Simulation summary

| Crystal | Space group | Case | Method | Remark | Result |
|---|---|---|---|---|---|
| Al3 In3 N1 P5 | P3m1, trigonal | Fe-for-Al substitution (site 1 of 3), 1 of 9 replaced | DFT (r2SCAN) | - | substitution energy 2.1 eV |
| Ga2 In3 N6 Sc1 | P1, triclinic | - | DFT (PBEsol) | doubtful: it relaxed to a cell whose proportions differ from the given one's by over 8% | electron effective mass 0.14 m_e |
| delafossite LaCuO2 | R-3m | Na substituting for Cu, 1 in 8 | DFT (PBEsol) | - | computed widest gap near the Fermi level 2.481 eV; computed gap between filled and empty levels 2.481 eV |
| LiNbO2 | P63/mmc | Ca substituting for Nb, 1 in 8 | DFT (PBEsol) | doubtful | substitution energy 2.2 eV |
| La12AgAl3 | P4/mmm | - | DFT (PBEsol) | - | density of states within about 0.4 eV of the Fermi level 1.212 states/eV per atom |
| Rb1 Sb1 Sr1 | P4/nmm, tetragonal | Bi-for-Sb substitution, 1 of 8 replaced | hybrid DFT (HSE06) | - | lattice constant a 5.686 Å; lattice constant c 8.596 Å; mean distance from the doped site to its 5 nearest neighbours 3.435 Å; change in volume per atom 0.563 % |
| Cr4 Mo1 (100) surface | I4/m, tetragonal | d_slab = 6.5 Å | DFT (PBEsol) | - | density of states within about 0.2 eV of the Fermi level 1.269 states/eV per atom |
| Ga3AlP3Sb | Amm2 | - | DFT (r2SCAN) | - | computed widest gap near the Fermi level 0.473 eV; computed gap between filled and empty levels 0.473 eV |
| As2 B1 Ga1 | P3m1, trigonal | neutral B antisite on the As site (site 2 of 6), vs. pure elements, 48 atoms/cell | vdW-DF-cx | doubtful: it includes the strain energy of another functional's geometry | formation energy 2.2 eV |
| Co1 Mn3 (0001) surface | P63/mmc, hexagonal | d_slab = 5.8 Å | DFT (r2SCAN) | - | surface energy 1.6 J/m2 |
| Ge1 N2 Sr6 (110) surface | C2/m, monoclinic | d_slab = 9.5 Å | r2SCAN+SOC | doubtful: it includes the strain energy of another functional's geometry | surface energy 0.4 J/m2 |
| Al1 Ti5 | Cmmm, orthorhombic | - | vdW-DF2 | - | formation energy -0.2 eV/atom |